DFT results

When rock-salt HfC (space group Fm-3m) (+3% biaxial strain in the (111) plane) is calculated with HSE06 hybrid DFT (remark: without LO-TO splitting), the highest Γ-point phonon frequency is 387 cm⁻¹.
We ran rVV10 on TaWV2S8 (space group Pmm2) (+0.8% biaxial strain in the (010) plane) (remark: without LO-TO splitting) and found that its highest Γ-point phonon frequency is 387 cm⁻¹.
When Ge5C (space group P3m1) is calculated with MS-PBEl, the cell volume per atom is 19.3 Å³ per atom.
When Zr3V2Zn (space group P4/mmm) (at the lattice parameters of Zr3Ti2Zn) is calculated with PET-OMAD-S (machine-learned potential) (remark: without LO-TO splitting), the highest Γ-point phonon frequency is 226 cm⁻¹.
When ZrInZn2 (space group I-4m2) is calculated with HISS, the cell volume per atom is 18.9 Å³ per atom.
When ordered Sc0.5Al0.5N (space group R-3m) (applied [1-100]–[11-20] shear of +6.75%) is calculated with r2SCAN meta-GGA, the nearest-neighbor distance averaged over all atoms is 2.063 Å, the distance from aluminum to the closest atom in its first coordination shell is 2.024 Å and the longest center-to-vertex distance in the Al coordination polyhedron is 2.153 Å.
We ran HSE06 hybrid DFT on MnBeZn2O4 (space group I-42m) and found that its ΔE_f is -1.91 eV/atom.
When ordered Rb0.5Cs0.5YS2 (space group P-6m2) is calculated with DFT (PBEsol), the single-crystal elastic constant C13 is 25.70 GPa, the single-crystal elastic constant C33 is 87.05 GPa, the single-crystal elastic constant C44 is 26.29 GPa, the VRH Poisson's ratio is 0.249, the v_L (polycrystal) is 4.542 km/s and the v_t (polycrystal) is 2.624 km/s.
When Be3MgS2Se2 (space group R3m) is calculated with r2SCAN meta-GGA, the cell volume per atom is 17.8 Å³ per atom.
When IrNi (space group Pm-3m) is calculated with DFT-LDA, the ΔE_f is 0.13 eV/atom.
We ran DFT (PBEsol) on ordered SnS1.75Te0.25 (space group R3m) and found that its single-crystal elastic constant C33 is 87.67 GPa, its single-crystal elastic constant C44 is 24.03 GPa, its VRH Poisson's ratio is 0.246, its v_L (polycrystal) is 3.897 km/s, its v_t (polycrystal) is 2.263 km/s and its Debye temperature from elastic constants is 258.0 K.
We ran DFT (PBEsol) on BaYAuTe3 (space group P21/m) (at the lattice parameters of BaScAuTe3) and found that its nearest-neighbor distance averaged over all atoms is 2.941 Å and its average distance from the Y site to its 6 nearest neighbors is 3.002 Å.